With ωB97M-V//ωB97X-D3(BJ), we obtain for gaseous Sc(vinyl)Cl2 (name: dichloro(vinyl)scandium) a √⟨r²⟩ of the orbital emptied upon vertical ionization of 1.5 Å.